Simulation summary

hexagonal TiMoN<sub>2</sub> (P-6m2) by PBE => ΔE<sub>f</sub> -1.00 eV atom⁻¹
shandite Ni<sub>3</sub>Sn<sub>2</sub>S<sub>2</sub> by MACE-MPA-0 (machine-learned potential) => ΔE<sub>f</sub> -0.38 eV atom⁻¹
cubic CoAgAl<sub>2</sub> (Fm-3m) by r²SCAN => ΔE<sub>f</sub> -0.10 eV atom⁻¹
Hf2TiC3 (P-3m1) by PBE => ΔE<sub>f</sub> -0.91 eV atom⁻¹